First-principles data

Formula; Symmetry; Functional; Relative energy vs. Immm ordering [meV atom⁻¹]
Pb₃SeTe₂; C2/c; MACE-MPA-0 (machine-learned potential); 0.459
Sn3GeO8; Pmm2; rigid-ion Morse (force field); 4.737